## tetragonal TiAlN2 (space group I41/amd), interstitial F diffusion, at rest F takes a site of N and pushes that atom out
RPBE on rescaled r²SCAN geometries results
remark: not checked against measurements; reaching this path from the most stable site may cost more
activation barrier for 3D migration neglecting zero-point vibrational energy: 1.11 eV
3D diffusion barrier with r2SCAN zero-point correction: 1.13 eV

## reaction cyclo[C(CH2CH3)CH2CH2CHCH]* → EtCpH* + H* on Mo(110), EtCpH: 1-ethylcyclopentadiene
harmonic transition-state theory on optB88-vdW//rev-vdW-DF2 results
remark: the same calculation in rev-vdW-DF2 missed its lab check on barriers
log10 of the rate constant of the forward reaction in s⁻¹ at 200 °C: 11.8
log10 of the rate constant of the forward reaction in s⁻¹ at 300 °C: 12.0
log10 of the rate constant of the forward reaction in s⁻¹ at 400 °C: 12.2
log10(k_rev/s⁻¹) at 300 °C, per site at unit coverages: 6.7

## gas-phase reaction [CuH]2 → 2 CuH
a collision-limit estimate on ωB97M(2)//PBE0-D3(BJ) results
remark: not checked against measurements
upper-limit estimate of log10(k∞ / s⁻¹) at T = 200 °C: -0.6
upper-limit estimate of log10(k∞ / s⁻¹) at T = 300 °C: 2.1
upper-limit estimate of log10(k∞ / s⁻¹) at T = 400 °C: 4.1

## AlCl2I* on Al/Sc-terminated Al3Sc(111)
RPBE//rev-vdW-DF2 results
remark: the same calculation in rev-vdW-DF2 missed its lab check; some starts fell apart, so it may be short-lived
adsorption energy E_ads (negative = bound): -1.19 eV
formation energy relative to Al(s), HCl(g), HI(g) and H2(g): -4.00 eV

## silicon-doped Pca2_1 HfO2 (6.25% of cation sites) with the dopants filling neighbouring cation planes perpendicular to the polar c axis successively, stress-free, Hf30Si2O64 cell, uniform polarization reversal with the polar and spacer layers swapping roles
DFT-r2SCAN results
remark: not checked against measurements
reaction energy of polarization switching, E_final − E_initial, without dopant rearrangement: -9.5 meV per formula unit
c-axis spontaneous polarization, half the polarization change on switching: 43.7 μC/cm²

## hydroxylated α-cristobalite SiO2(101) (4.9 OH/nm², single silanols), etch step (*CH2)SiF2(CH3) + HCl(g) → *CH3 + SiClF2(CH3)(g) (HCl breaking the last Si-C back bond), 1.63 nm² cell
r²SCAN+rVV10 results
position of the slab's highest filled level prior to reaction, with the vacuum level set to zero: -8.06 eV
energy of the lowest unoccupied state of the initial slab, referenced to vacuum: -1.51 eV
change in outward dipole moment per cell from the initial surface to the transition state: -0.22 e Å

## Al3Hf (space group I4/mmm), N on Al's site, the 2b Al site, D022 structure
RPBE + defect scattering theory results
remark: not checked against measurements
isotropic average of the dilute-limit defect resistivity per at.%: 42.3 μΩ cm per at.%

## 4H-SiC (P63mc) with B on 1.56% of the C sites (7.6×10²⁰ cm⁻³), periodic array of neutral dopants, site beside 4 Si (quasi-cubic), at the undoped r2SCAN lattice, site symmetry 3m, no spin-orbit coupling
TASK on r²SCAN geometries results
remark: not checked against measurements; another form is close in energy, and other methods may prefer it; its carriers are neither clearly free nor bound; the valence band edge is ill-defined
calculated average energy above Ev of the dopant-induced gap band in the minority-spin channel: 0.18 eV
calculated onset of the impurity band in the gap (minority spin, VBM set to zero): 0.07 eV
calculated upper edge of the minority-spin impurity band in the gap, measured from the valence band maximum: 0.30 eV
band filling of the minority-spin impurity states in the gap: 39 %
fraction of the minority-spin in-gap impurity band localized on B: 16 %
total projected weight on B's neighbors of the in-gap impurity states in the minority spin channel: 16 %

## rhombohedral PZT 50/50 (Pb2ZrTiO6) (space group R3m), P interstitial (P_i)
r²SCAN with HSE06 band edges results
remark: a lower state may be missing
highest stable charge state: 5 e

## CuAu-I ordered InGaAs2 (space group P-4m2), Pt on Ga's site, net spin 1 μB at charge 0 and 0 μB at charge -1
DD-r²SCAN + one-dimensional multiphonon theory with HSE06 coupling results
remark: from an extrapolated curve; other routes probably dominate; such values missed their lab check badly, and real capture can be far faster
hole capture cross-section σp at 300 K via direct multiphonon emission, defect charge q = -1 before capture: 3.6e-17 cm²

## amorphous SiOCN network in which 11% of the atoms are hydrogen (simulation cell Si40O40N18C10H14), reaction Si-O + H2O → Si-OH + H-O of one molecule with one Si-O bond, at the bond with the lowest transition state found
r²SCAN on r²SCAN+rVV10 geometries results
remark: barely checked against measurements; the glass is a bond-switching model; probably about 0.2 eV too low, to judge by coupled cluster on molecules
barrier height from the molecule's lowest-energy configuration adjacent to the bond: 0.90 eV

## low-density a-InGaZnO4 model with ρ = 5.24 g·cm⁻³, Zn atom (bonded to 4 O; 2.56 Å from the defect) at interstitial H (charge -1; as a hydroxyl; nearest metals Zn at 2.4 Å, Zn at 2.5 Å, Zn at 2.6 Å, In at 3.1 Å and Ga at 3.3 Å)
DFT-r2SCAN results
remark: not checked against measurements; a learned potential made the glass; metals trap two of the electrons, and in HSE06 such forms are almost never as stable as charge +1; includes a lasting rearrangement of the glass; without the cell's charged background, about 0.2 eV higher per unit of positive charge; with the core hole its sign may differ
Zn 1s BE shift (initial state only) vs. mean Zn BE of the defect-free film: -0.01 eV
Zn 1s binding energy shift without final-state effects, relative to the same atom in the absence of the defect: 0.38 eV

## orthorhombic ZrIr (space group Cmcm), r2SCAN structure, axes a < c < b
r²SCAN with spin–orbit coupling results
average Fermi velocity: 5.93 ×10⁵ m/s

## MgO (space group Fm-3m), interstitial Al, charge +3
DFT-r2SCAN results
on-site IFC of Al (isotropic): 41.6 eV/Å²

## clean (111) surface of rhodium, F atom (bonded to 3 Rh of the surface) of the adsorbed product of the step MoF6 → MoF5* + F*, coverage 1.01 per nm²
RPBE ΔSCF on r²SCAN+rVV10 geometries results
remark: not checked against measurements; the product may have lower forms
F 1s XPS chemical shift referenced to F bonded to Mo in the free MoF6 molecule after addition of the adsorbate-free surface's work function: -5.20 eV

## ligand exchange [Sn(H2O)5]²⁺ + C3H3N2⁻ ⇄ [Sn(C3H4N2)(OH)(H2O)2]⁺ + 2 H2O in aqueous medium, ligand, in any protonation state: pyrazole
r²SCAN-D4/SMD//B3LYP-D4 with no outer waters results
remark: the same calculation in ωB97M-V/SMD missed its lab check; the method's mean absolute error on like measurements is 8.8 log units
log10 of the association constant at 25 °C: 22.8

## amorphous indium gallium zinc oxide with an atomic ratio of In:Ga:Zn = 3:1:2, In atom (bonded to 4 O and 1 H; to 5 O without the defect; 1.87 Å from the defect) at an O vacancy holding one H (charge -1; as H on metal; the missing O was bonded to 4 In; nearest metals In at 1.9 Å, In at 2.0 Å, In at 2.3 Å, In at 2.3 Å and Ga at 3.5 Å)
HSE06 on r²SCAN geometries results
remark: such values missed their lab check, which had only other elements; a learned potential made the glass; metals trap two of the electrons, and in HSE06 such forms are almost never as stable as charge +1
¹¹⁵In NQCC (C_Q): -101 MHz

## hydroxylated m-HfO2(-111) with terminal and bridging OH coverages of 2.3 and 2.3 nm⁻², surface Hf atom (bonded to 6 O, and to F of the adsorbate; 1.9 Å below the adsorbate-free surface's top heavy atom) beside intact adsorbed CHF3, coverage 0.76 per nm²
r²SCAN on r²SCAN+rVV10 geometries results
Q_Bader of Hf (ground state): 2.65 e
net Bader charge of the core-ionized hafnium atom, core-hole charge included: 2.79 e

## amorphous indium gallium zinc oxide with an atomic ratio of In:Ga:Zn = 1:3:6, O atom (bonded to 1 Ga and 3 Zn; 2.00 Å from the defect) at interstitial H (charge -1; as a hydroxyl; nearest metals Zn at 2.3 Å, Zn at 2.4 Å, Ga at 2.4 Å, Zn at 2.7 Å and Zn at 2.9 Å)
DFT-r2SCAN results
remark: such values missed their lab check; a learned potential made the glass; metals trap two of the electrons, and in HSE06 such forms are almost never as stable as charge +1
C_Q(¹⁷O): 2.30 MHz
EFG asymmetry parameter η: 0.51

## gaseous trihydrido(trimethylamine)aluminium (AlH3(NMe3)), C atom (bonded to 3 H and N; one of 3 alike), isolated molecule
r²SCAN on r²SCAN+rVV10 geometries results
Q_Bader of C (ground state): 0.40 e
net Bader charge of the core-ionized carbon atom, core-hole charge included: -0.80 e

## bare RuAl(110) surface, Cl atom (bonded to Si, and to Ru of the surface; one of 2 alike) of intact adsorbed SiMeCl3, coverage 1.00 per nm²
r²SCAN ΔSCF on r²SCAN+rVV10 geometries results
remark: not checked against measurements; at best metastable, as a reacted form is lower
core-level Cl 2p3/2 binding-energy shift (relative to Cl bonded to Si in gaseous SiMeCl3, after adding the adsorbate-free surface's work function): -1.00 eV
initial-state part of the Cl 2p3/2 shift (relative to Cl bonded to Si in gaseous SiMeCl3, after adding the adsorbate-free surface's work function): 1.42 eV
final-state (screening) part of the Cl 2p3/2 shift (relative to Cl bonded to Si in gaseous SiMeCl3, after adding the adsorbate-free surface's work function): -2.42 eV

## w-AlN:B with B at 8.33% of cation sites, (0001) film at +3% biaxial strain, one quasi-random Al44B4N48 cell
DFT-r2SCAN results
remark: not checked against measurements
cell length a: 3.157 Å
cell length c: 4.823 Å

## amorphous In-Ga-Zn oxide (In:Ga:Zn = 2:1:1), O atom (bonded to 1 In, 2 Ga and 1 Zn at 1.86 to 2.36 Å), defect-free, quenched sample 4
LAK on r²SCAN geometries results
remark: such values missed their lab check; a learned potential made the glass
C_Q(¹⁷O): -2.84 MHz

## surface reaction Si2H6(ads) → 2 SiH3(ads) on the Si-terminated (210) face of TiSi (lattice parameters b < c < a)
RPBE//rev-vdW-DF2 results
remark: an adsorbate has partly split
Ea from the adsorbed reactant: 0.53 eV

## phosphorus substituting for aluminum at the Σ5 (310)[001] symmetric tilt grain boundary in θ-CuAl2, substituting on the most compressed Al site, one solute atom per 0.91 nm²
DFT-r2SCAN results
remark: not checked against measurements
segregation energy relative to a substitutional site in bulk CuAl2 (negative = favorable segregation): -0.03 eV

## gaseous thd⁻, singlet, anion of: the neutral radical of the 2,2,6,6-tetramethyl-3,5-heptanedionato ligand
ωB97X-D3(BJ) results
shortest C–H bond length: 1.090 Å
longest C–H bond distance: 1.106 Å
minimum C-C bond length: 1.411 Å
maximum C-C bond length: 1.569 Å
shortest C–O bond length: 1.246 Å
longest C–O bond distance: 1.258 Å

## polar o-HfO2 co-doped on the cation sublattice with Lu (6.25%) and Ta (6.25%), stress-free, one quasi-random Hf28Lu2Ta2O64 cell
DFT-r2SCAN results
remark: not checked against measurements
cell length a: 5.250 Å
b-axis lattice constant: 5.034 Å
cell length c: 5.064 Å

## solid Mo(C9H15N2Si)2O2 (C9H15N2Si has SMILES Cc1cccc([N-][Si](C)(C)C)n1), molecular crystal, space group P21/c, 4 formula units per primitive cell
r²SCAN+rVV10//rev-vdW-DF2 results
remark: the same calculation in rev-vdW-DF2 missed its lab check on differences between like compounds
E_sub (no ZPE or thermal corrections): 168.4 kJ mol⁻¹
molar enthalpy of sublimation at T = 298 K, taken as the electronic sublimation energy minus 2RT: 163.4 kJ mol⁻¹

## an adatom of Cr on free-standing monolayer h-BN
rev-vdW-DF2 results
remark: not checked against measurements
E_form (neutral, bcc Cr reference): 4.09 eV

## bilayer of WSSe (Se-W-S from the bottom) on WSSe (S-W-Se from the bottom) in AbA AcA stacking, sites lettered from the bottom, anions in capitals
rev-vdW-DF2 results
remark: not checked against measurements; sensitive to the choice of valence shells
energy difference ΔE with respect to the AbA BaB stacking order: 70.95 meV per unit cell
van der Waals gap (distance between facing atomic planes): 3.769 Å

## Zr (space group P63/mmc), N trapped at a vacancy, vacancies in equilibrium, under 1 bar each of NH3 and H2, if no compound forms
r²SCAN+rVV10 on rescaled r²SCAN geometries results
remark: not checked against measurements; a site further from the vacancy may bind it more; beyond the dilute limit, so only a formal value
log₁₀ ceq (dissolved N atoms per host atom, T = 100 °C): 11.4
log₁₀ ceq (dissolved N atoms per host atom, T = 400 °C): 7.3
log₁₀ ceq (dissolved N atoms per host atom, T = 800 °C): 5.6

## GaAs(110) clean surface, reaction N (adatom) + As (top layer) → N (top layer) + As (adatom) (an adatom's exchange into the top layer), 1.35 nm² cell
r²SCAN+rVV10 results
zero-point correction to the activation barrier (from an intermediate): -0.02 eV
ZPE(final state) − ZPE(initial state): 0.02 eV